Calculated properties

Ba2ZnAs2 (space group Ibam)
functional: r2SCAN+rVV10
Wulff shape elongation: 1.093
particle flatness (Wulff model): 1.23
surface area fraction of the dominant form on the equilibrium crystal shape: 29 %
weighted surface energy of the Wulff shape: 0.60 J/m²
energy of formation of a 5 nm nanocrystal: -1.023 eV/atom
sphericity Ψ of the equilibrium particle shape: 0.91

Rb2TiTe2Se (space group P-1, no. 2)
functional: r2SCAN+rVV10
Wulff shape elongation: 1.24
particle flatness (Wulff model): 1.171
surface area fraction of the dominant form on the equilibrium crystal shape: 21 %
weighted surface energy of the Wulff shape: 0.22 J/m²
energy of formation of a 5 nm nanocrystal: -1.137 eV/atom
sphericity Ψ of the equilibrium particle shape: 0.90

Pt2Ge3 (space group Pnma)
functional: r2SCAN
Wulff shape elongation: 1
particle flatness (Wulff model): 1.03
surface area fraction of the dominant form on the equilibrium crystal shape: 20.3 %
weighted surface energy of the Wulff shape: 1.15 J/m²
energy of formation of a 5 nm nanocrystal: -0.249 eV/atom
sphericity Ψ of the equilibrium particle shape: 0.95

Y4BBr5 (space group C2/m, no. 12)
functional: r2SCAN+rVV10
Wulff shape elongation: 2.29
particle flatness (Wulff model): 1.305
surface area fraction of the dominant form on the equilibrium crystal shape: 44 %
weighted surface energy of the Wulff shape: 0.37 J/m²
energy of formation of a 5 nm nanocrystal: -1.554 eV/atom
sphericity Ψ of the equilibrium particle shape: 0.79

Ca2Ir3Al9 (space group Cmcm, no. 63)
functional: r2SCAN
Wulff shape elongation: 1.02
particle flatness (Wulff model): 1
surface area fraction of the dominant form on the equilibrium crystal shape: 19 %
weighted surface energy of the Wulff shape: 1.543 J/m²
energy of formation of a 5 nm nanocrystal: -0.602 eV/atom
sphericity Ψ of the equilibrium particle shape: 0.96

CdZn3S4 (space group P-43m)
functional: r2SCAN+rVV10
Wulff shape elongation: 1
particle flatness (Wulff model): 1
surface area fraction of the dominant form on the equilibrium crystal shape: 98.1 %
weighted surface energy of the Wulff shape: 0.65 J/m²
energy of formation of a 5 nm nanocrystal: -0.802 eV/atom
sphericity Ψ of the equilibrium particle shape: 0.91

Li2Ti2Sb2O (space group I4/mmm, no. 139)
functional: r2SCAN
Wulff shape elongation: 1
particle flatness (Wulff model): 2.77
surface area fraction of the dominant form on the equilibrium crystal shape: 56 %
weighted surface energy of the Wulff shape: 0.549 J/m²
energy of formation of a 5 nm nanocrystal: -1.201 eV/atom
sphericity Ψ of the equilibrium particle shape: 0.77

M-type YTaO4
functional: r2SCAN
Wulff shape elongation: 1.161
particle flatness (Wulff model): 1.39
surface area fraction of the dominant form on the equilibrium crystal shape: 32 %
weighted surface energy of the Wulff shape: 1.11 J/m²
energy of formation of a 5 nm nanocrystal: -3.447 eV/atom
sphericity Ψ of the equilibrium particle shape: 0.90

Pu2C3-type Y2C3
functional: r2SCAN
Wulff shape elongation: 1
particle flatness (Wulff model): 1
weighted surface energy of the Wulff shape: 1.142 J/m²
energy of formation of a 5 nm nanocrystal: -0.270 eV/atom
sphericity Ψ of the equilibrium particle shape: 0.96

tetragonal MoB
functional: r2SCAN
Wulff shape elongation: 1.03
particle flatness (Wulff model): 1
weighted surface energy of the Wulff shape: 2.88 J/m²
energy of formation of a 5 nm nanocrystal: -0.286 eV/atom
sphericity Ψ of the equilibrium particle shape: 0.93

Zr4Os2N (space group Fd-3m, no. 227)
functional: r2SCAN
Wulff shape elongation: 1
particle flatness (Wulff model): 1
weighted surface energy of the Wulff shape: 2.307 J/m²
energy of formation of a 5 nm nanocrystal: -0.619 eV/atom
sphericity Ψ of the equilibrium particle shape: 0.99

Fe6Ge2B (space group P-62m, no. 189)
functional: r2SCAN
Wulff shape elongation: 1.09
particle flatness (Wulff model): 1
surface area fraction of the dominant form on the equilibrium crystal shape: 44 %
weighted surface energy of the Wulff shape: 1.71 J/m²
energy of formation of a 5 nm nanocrystal: 0.050 eV/atom
sphericity Ψ of the equilibrium particle shape: 0.95

ScZr3O (space group Pm-3m, no. 221)
functional: r2SCAN+rVV10
Wulff shape elongation: 1
particle flatness (Wulff model): 1
surface area fraction of the dominant form on the equilibrium crystal shape: 47 %
weighted surface energy of the Wulff shape: 1.743 J/m²
energy of formation of a 5 nm nanocrystal: -0.920 eV/atom
sphericity Ψ of the equilibrium particle shape: 0.94

Zr2TcRh (space group Fm-3m, no. 225)
functional: r2SCAN
Wulff shape elongation: 1
particle flatness (Wulff model): 1
weighted surface energy of the Wulff shape: 2.274 J/m²
energy of formation of a 5 nm nanocrystal: -0.393 eV/atom
sphericity Ψ of the equilibrium particle shape: 0.96

In4Te3 (space group Pnnm, no. 58)
functional: r2SCAN+rVV10
Wulff shape elongation: 1.304
particle flatness (Wulff model): 1.03
surface area fraction of the dominant form on the equilibrium crystal shape: 37 %
weighted surface energy of the Wulff shape: 0.43 J/m²
energy of formation of a 5 nm nanocrystal: -0.264 eV/atom
sphericity Ψ of the equilibrium particle shape: 0.93

LaY3Sb4 (space group Cmmm)
functional: r2SCAN+rVV10
Wulff shape elongation: 1.02
particle flatness (Wulff model): 1.001
surface area fraction of the dominant form on the equilibrium crystal shape: 67 %
weighted surface energy of the Wulff shape: 0.72 J/m²
energy of formation of a 5 nm nanocrystal: -1.216 eV/atom
sphericity Ψ of the equilibrium particle shape: 0.81